ZrNiRuAl (F-43m) by r²SCAN -> nearest neighbours (Ru–Al) 2.68 Å, nearest neighbours (Zr–Ni) 2.68 Å
LaZn2Ge2 (I4/mmm) by r²SCAN -> reflectance (450 nm) 53 %, reflectance (550 nm) 55 %, reflectance (633 nm) 61 %, reflectance (650 nm) 60 %
Cu2NiAsO6 (C2/c) by r²SCAN+U -> electrons per atom (filled shells, As 4p) 1.2, band centre from the valence band top (filled shells, As 4p) -5.56 eV, electrons per atom (filled shells, O 2p) 5.0, band centre from the valence band top (filled shells, O 2p) -3.25 eV
FeNi2Au (I4/mmm) by r²SCAN -> mean Bader charge (Fe) 0.67 e, mean Bader charge (Ni) 0.03 e, mean Bader charge (Au) -0.74 e